Calculated properties

* initially bare NiAl(110), then modified (added Cl: 4.3 per nm²), recoil ejection of Cl from the surface, kick along the outward normal to the Cl atom, which has 1 Cl-Ni and 1 Cl-Al bonds to the surface and is outermost, 0.92 nm² cell at 0 K: r2SCAN molecular dynamics (remark: not checked against measurements) estimated outward kinetic energy Ek retained by the chlorine atom after ejection by a recoil of 4.006 eV 0.18 eV, estimated outward kinetic energy Ek retained by the chlorine atom after ejection by a recoil of 5.13 eV 1.39 eV